1. reduced-density amorphous InGaZnO4 (ρ = 4.75 g cm⁻³), O atom (bonded to 1 In and 2 Ga; 3.09 Å from the defect) at an O vacancy holding one H (charge -1; as H on metal; the missing O was bonded to 2 In and 1 Ga; nearest metals Ga at 1.9 Å, In at 2.0 Å, In at 2.2 Å, Zn at 3.3 Å and Zn at 3.4 Å): LAK on r²SCAN geometries (remark: such values missed their lab check; a learned potential made the glass; the structure isn't a minimum in HSE06; metals trap two of the electrons, and in HSE06 such forms are almost never as stable as charge +1) ¹⁷O NMR quadrupolar coupling parameter C_Q 4.69 MHz
2. the gas-phase dissociation InH2Ph⁻ → InH2⁻ + Ph: ωB97M-V//ωB97X-D3(BJ) (remark: not checked against measurements) energy change on dissociation at 0 K 2.49 eV
3. clean Mo(110), bis(diethylamino)silane adsorbed on a full inhibitor layer of aniline (bound by aniline → C6H6N* + ½ H2; 2.6 per nm²), 1.54 nm² cell, gas at 10 Pa: transition-state theory on rev-vdW-DF2//r²SCAN+rVV10 (remark: not checked against measurements; with estimated vibrations) log10(equilibrium coverage) of the molecularly adsorbed species at 250 °C, as a fraction of sites and with reactions neglected -9.2
4. gas-phase dissociative electron attachment e⁻ + HiPr-amd → (CH3)2CHNC(CH3)NH + iPr⁻, parent molecule: N,N'-diisopropylacetamidine: ωB97M-V//ωB97X-D3(BJ) (remark: not checked against measurements) 0 K thermochemical threshold energy 3.69 eV
5. ClF3 adsorbed on amorphous HfO2 with 6.7 OH per nm², coverage 0.84 per nm², intact: r²SCAN+rVV10 (remark: one small patch, and a learned potential made the glass; at best metastable, as a reacted form is lower in r2SCAN+rVV10) substrate deformation energy E_def,sub 0.69 eV, adsorbate preparation energy 0.51 eV, interaction energy of the strained adsorbate and surface in the distortion/interaction analysis -2.65 eV, non-local dispersion part of the adsorption energy -0.27 eV, adsorption-induced change in zero-point energy 0.02 eV, maximum harmonic frequency of the adsorbate 577 1/cm
6. α-cristobalite SiO2(101) with 4.9 single silanols per nm², reaction O-HfCl3* + iPrOH → O-HfCl2(OiPr)* + HCl (co-reactant's ligand exchange; following O-H* + HfCl4 → O-HfCl3* + HCl; the grafted Hf is bonded to one O and one OH of the surface), 1.63 nm² cell: rev-vdW-DF2//r²SCAN+rVV10 (remark: not checked against measurements) adsorption energy before reaction, E(adsorbed) − E(separated) -1.12 eV, energy of the separated products relative to the separated reactants -0.01 eV, energy of reaction from isolated reactants to isolated products, at the best site identified -0.12 eV, ΔE_rxn from the separated reactants to the adsorbed products, prior to desorption -0.33 eV, energy cost of desorbing the gaseous product from the surface 0.32 eV
7. the aqueous cleavage of the Ga-O bond of Ga(OH)2(H2O)-OGa(OH)2(H2O) (a cluster model of Ga2O3) by water, 3 further explicit waters, in pure water, hydrolysis: B3LYP-D4/C-PCM (remark: this method missed its lab check; the metal has fewer neighbors than in many solids, so may react far more easily than its film; the metal may hold too few waters; ωB97M-V's barriers on metals are below measured ones; forms with a further bridge, which can be much lower, were left out) free energy difference at 25 °C between the two points that fix the ωB97M-V barrier (upper minus lower) 40.3 kJ/mol
8. gaseous TiF2Cl2, name: dichlorodifluorotitanium: PBE0-D3(BJ)//ωB97X-D3(BJ) vertical IP 11.98 eV
9. Yb-doped wurtzite AlN with Yb on 33.3% of cation sites, stress-free, one quasi-random Al32Yb16N48 cell, single domain: LDA (remark: the same calculation in r2SCAN+rVV10 missed its lab check) d33 21.6 pm/V, d31 -8.8 pm/V, d15 -4.1 pm/V, piezoelectric strain coefficient d33,f of a laterally clamped film, along c 10.91 pm/V
10. the gas-phase reaction SiH3(NsBu2) + NH3 → SiH3(NH2) + HNsBu2: transition-state theory on PBE0-D3(BJ) (remark: not checked against measurements; the barrier from the reactants' complex may be much higher) log10 of the pseudo-first-order rate coefficient (s⁻¹) at 200 °C under 100 Pa of the co-reactant -10.6, log10 of the pseudo-first-order rate coefficient (s⁻¹) at 300 °C under 100 Pa of the co-reactant -8.5, log10 of the pseudo-first-order rate coefficient (s⁻¹) at 400 °C under 100 Pa of the co-reactant -7.0
11. the gas-phase abstraction MoCl4 + CH3 → MoCl3 + CH3Cl: ωB97X-D3(BJ) partial atomic charge (Hirshfeld) on Mo in product 1 0.56 e, new C–Cl bond length in the second product 1.77 Å, Mayer bond order of the second product's new carbon–chlorine bond 0.97, Hirshfeld charge of the carbon atom in the second product -0.08 e
12. wurtzite AlN with Be on 4.17% of the cation sites and O on 4.17% of the anion sites, stress-free, one quasi-random Al46Be2N46O2 cell, single domain: PBEsol (remark: the same calculation in r2SCAN+rVV10 missed its lab check) d33 6.1 pm/V, d31 -2.4 pm/V, d15 -2.7 pm/V, piezoelectric strain coefficient d33,f of a laterally clamped film, along c 4.64 pm/V
13. clean Cu(111) vs. SiOCH modelled as methylated a-SiO2 with 2.8 Si-CH3/nm² and 1.4 OH/nm², initial uptake of bis(ethylcyclopentadienyl)ruthenium after the inhibitor 1,3-dimethylimidazol-2-ylidene (100 Pa; a full layer wherever it stays), precursor at 10 Pa: transition-state theory on r²SCAN+rVV10 (no better than guessing on published processes) (remark: this method missed its lab check on sticking probabilities; first steps on ideal surfaces, not a film's selectivity; one patch of a glass that a learned potential made; the limits are for a further step that takes 1 s or no time; the slab may have a lower form; this approach missed its lab check on selectivity; uptake on Cu(111) is rough; uptake on SiOCH may be too high) minimum log10 ratio of the uptake rate on Cu(111) to that on SiOCH at 150 °C -4.8, upper end of the range of log10(rate on Cu(111) / rate on SiOCH) for uptake at 150 °C -0.8
14. clean Ru(0001), reaction [C2H3O2]* + Hf(NO3)4 → NO3* + [C2H3O2]Hf(NO3)3* at a full inhibitor layer of acetic acid (bound by AcOH → C2H3O2* + ½ H2; 7.6 per nm²), 1.57 nm² cell: r²SCAN+rVV10 (remark: not checked against measurements; an inhibitor lifts off the surface, over an unknown barrier; an unconfirmed saddle) saddle-point energy relative to the isolated reactants -0.16 eV
15. Mg segregant at the Σ11 (113)[1-10] STGB in fcc Rh, one solute atom per 0.84 nm²: r²SCAN (remark: this method missed its lab check) segregation energy at the preferred site with respect to the substitutional position in bulk Rh (negative = exothermic) -0.20 eV
16. YNiGe2 (Cmcm), r2SCAN structure, axes a < c < b: HSE06 ballistic-limit conductance per cross-sectional area, current crossing the (111) plane 0.541 ×10¹⁵ S/m²
17. gaseous Mo(OEt)⁻, quintet, anion of: ethoxomolybdenum: ωB97X-D3(BJ) Mo Hirshfeld charge -0.53 e, Hirshfeld charge on the ethoxy ligand -0.47 e, Hirshfeld spin population ρ_spin(Mo) 3.86, Hirshfeld spin on the OEt group 0.14
18. Cu2O(100) with 5.6 bridging OH per nm² (a model of copper's native oxide), reaction O-H* + HfCl4 → O-HfCl3* + HCl at a full inhibitor layer of (dimethylamino)trimethylsilane (bound by SiMe3(NMe2) + H* → SiC3H9* + C2H7N; 2.8 per nm²), 1.43 nm² cell, gas at 10 Pa: transition-state theory on optB88-vdW//r²SCAN+rVV10 (remark: not checked against measurements; from a constrained structure, not a true saddle; the products lie above the transition state; with estimated vibrations) lg(k/s⁻¹) for the reaction starting from the adsorbed state, 250 °C -0.4
19. beta-trisilicon tetranitride, defect pair of nitrogen-site oxygen and silicon-site carbon, charge +1, Cs symmetry, local vibrational mode: the highest of 3, mainly a stretch of N-C: PBEsol at r²SCAN's lattice harmonic vibrational frequency 1291 1/cm
20. titanium diboride (TiB2) (P6/mmm, #191), Co solute, rich limits set by the pure elements or spontaneous vacancies, ignoring other compounds: PBEsol on r²SCAN geometries (remark: not checked against measurements; may not be converged with the cell's size; this route is in doubt) activation energy for interstitial diffusion at equilibrium under Ti-rich conditions, referenced to the most stable site 5.02 eV, activation energy for interstitial diffusion at equilibrium under B-rich conditions, referenced to the most stable site 6.07 eV
21. Si2Cl6* → 2 SiCl3* on Si-terminated NbSi2(10-12): harmonic transition-state theory on optB88-vdW//rev-vdW-DF2 (remark: the same calculation in rev-vdW-DF2 missed its lab check on barriers; the path may rise further; only an estimate, as no saddle converged) log10 k_fwd (s⁻¹) at 200 °C 8.4, log10 k_fwd (s⁻¹) at 300 °C 9.0, log10 k_fwd (s⁻¹) at 400 °C 9.5, lg(k_rev/s⁻¹) at 300 °C, site-normalised, unit coverages -1.3, log10 of the reactive sticking coefficient at 300 °C -2.6
22. the gas-phase dissociation AsOF → AsF + O: ωB97M-V//ωB97X-D3(BJ) (remark: not checked against measurements) bond cleavage energy at 0 K 5.47 eV
23. N-substituted O site in an a-SiO2 stack with W(110) electrodes on both sides and 1.8 more O per square nanometre, 1.3 Å from the electrode's outer plane at interface 1, at a site bonded to 1 Si + 2 W, 8.8×10¹³ per cm²: r²SCAN (remark: one site in one model; only its sign was checked against measurements) electron barrier shift (positive for an increase in effective work function) -0.01 eV
24. an adlayer of C2H5 on W(110), 1.14 nm² cell: rev-vdW-DF2 (remark: a forced packing, past saturation) average formation energy per adsorbate at a coverage of 9.7 nm⁻², relative to gas-phase CH4 and H2 1.60 eV, average formation energy per adsorbate at a coverage of 10.5 nm⁻², relative to gas-phase CH4 and H2 1.88 eV
25. Ru(EtCp)2 adsorbed on bare anatase TiO2(101), coverage 0.52 per nm², intact: RPBE-D3//r²SCAN+rVV10 (remark: not checked against measurements) energy of adsorption, negative when adsorption is favorable -0.93 eV
26. inward diffusion of O at the Al/Sc-terminated Al3Sc(111) surface, the most weakly bound atom of an adsorbed layer of 4.6 O atoms/nm² (4 per cell), with the others left on the surface, from its most stable site on the surface to that up to 2.15 Å deep: RPBE + harmonic transition-state theory on rescaled rev-vdW-DF2 geometries and vibrations (remark: not checked against measurements) log₁₀[k(200 °C)/s⁻¹] 3.5, log₁₀[k(300 °C)/s⁻¹] 5.1, log₁₀[k(400 °C)/s⁻¹] 6.3
27. isolated neutral Ar–Te diatomic system, lowest electronic state found: scalar-relativistic r²SCAN energy gap between the two lowest electronic configurations found at 2.4 Å 0.21 eV, energy gap between the two lowest electronic configurations found at 2.6 Å 0.41 eV, energy gap between the two lowest electronic configurations found at 2.8 Å 0.64 eV, energy gap between the two lowest electronic configurations found at 3 Å 0.39 eV, energy gap between the two lowest electronic configurations found at 3.25 Å 0.21 eV, energy gap between the two lowest electronic configurations found at 3.5 Å 0.11 eV
28. near-interfacial V_O defect with one N atom added, a-Al2O3 on a-InGa3Zn2O8, 0.3 Å into the amorphous InGa3Zn2O8 from interface 1: HSE06 (remark: one site in one model; not checked against measurements) binding energy Eb referenced to an isolated N atom, positive for a bound state, with the defect charge unchanged at +1 3.56 eV, binding energy Eb referenced to an isolated N atom, positive for a bound state, with the defect charge unchanged at 0 3.53 eV
29. Ga vacancy near the interface of Al2O3 on GaN(0001), 0.8 Å into the GaN from interface 1, the Ga face, (0001), of GaN against Al2O3, at a site bonded to 3 N + 1 O, Fermi level at the VBM of GaN, against α-Ga: HSE06 (remark: one site in one model; includes a wider rearrangement of the stack; not converged with the cell's size; a hybrid's energy for a metal is a doubtful reference; not checked against measurements) defect formation energy E_f for q = -2 10.19 eV, defect formation energy E_f for q = -3 12.37 eV
30. an extra Al atom in amorphous Sc2O3, charge +3, Fermi level at mid-gap, mean over cells' lowest sites: r²SCAN+rVV10 on r²SCAN geometries (remark: not checked against measurements; a learned potential made the glass; the glass settled further in some cells) solution energy relative to bulk Al -4.45 eV, insertion energy relative to an isolated Al atom -8.18 eV
31. Si(100)-(2×1), with one F on each dimer atom, etch step (*Si)SiF3 → *SiF + SiF2(g) (SiF2 leaving; once the site has reacted with 2 F2; Ge in place of one of the site's Si neighbours), 1.18 nm² cell: r²SCAN+rVV10 equilibrium length of the newly formed Si-F bond in the optimized product structure 1.61 Å
32. the gas-phase reaction Ir(hfac)(CO)2 → Ir(hfac)(CO) + CO, hfac: hexafluoroacetylacetonate: ωB97M-V//PBE0-D3(BJ) (remark: not checked against measurements) reaction enthalpy at 298 K 275.7 kJ/mol